DFT results

Task: estimate the PBEsol ΔSCF on r2SCAN+rVV10 geometries result for a surface Hf atom (bonded to 6 O, and to O of the adsorbate; 1.4 Å below the adsorbate-free surface's top heavy atom) beside intact adsorbed MoO2Cl2 on clean monoclinic HfO2(-111) slab (coverage 0.76 per nm²) (remark: its lab check passed, but had no case like this; its calibration, in a metal, may not carry over; less sure for a transition metal in a compound).
Answer: Hf 4f7/2 binding energy (referenced to the vacuum level of the adsorbate-free surface, calibrated to one measured line) 21.18 eV

Task: estimate the HSE06 ΔSCF on r2SCAN+rVV10 geometries result for a Hf atom (in C6H18HfMgN3O; bonded to O and 3 N) of the adsorbed product of the step Mg-O-H* + Hf(NMe2)4 → Mg-O-Hf(NMe2)3* + HNMe2 (earlier: MgCp2 binds at O-H and loses Cp as CpH, then H2O replaces the grafted group's Cp with OH, releasing CpH) on α-cristobalite SiO2(101) surface with 4.9 single silanol groups per nm² (coverage 0.61 per nm²) (remark: its lab check passed, but had no case like this; its calibration, in a metal, may not carry over; the product may have lower forms; less sure for a transition metal in a compound).
Answer: Hf 4f7/2 binding energy (referenced to the vacuum level of the adsorbate-free surface, calibrated to one measured line) 20.90 eV